LaTaN2O in Fmmm, -1.5% uniaxial strain along [100] / HSE06 (remark: doubtful) / hole eff. mass (directional harmonic avg.) 0.321 m_0
Cu2NbVO6 in R3, under uniaxial strain of -4.5% in the [0001] direction / rev-vdW-DF2 (remark: doubtful) / hole eff. mass (directional harmonic avg.) 2.757 m_0
CsHI2 in I4/mcm, -0.5% uniaxial strain along [100] / r²SCAN / hole eff. mass (directional harmonic avg.) 0.967 m_0 / total energy per atom referenced to zero strain 0.035 meV/atom / uniaxial stress σ (positive in tension) -0.053 GPa
Bi2SO5 in P1, at a pressure of 5 GPa / PBEsol / hole eff. mass (directional harmonic avg.) 1.499 m_0
CsNbS3 in Amm2 / TASK / hole eff. mass (directional harmonic avg.) 0.852 m_0
SnS2 in R-3m, at a pressure of 2 GPa / r2SCAN+D3(BJ) / hole eff. mass (directional harmonic avg.) 0.650 m_0
Cs2Na2HfS4 in C222 / r²SCAN / hole eff. mass (directional harmonic avg.) 1.840 m_0
MgSn2Cl6 in C2/m / rev-vdW-DF2 / hole eff. mass (directional harmonic avg.) 1.691 m_0 / modulus of rigidity (Hill average) 8.58 GPa / Hill Young's modulus EH 22.52 GPa / Hill-averaged Poisson ratio 0.312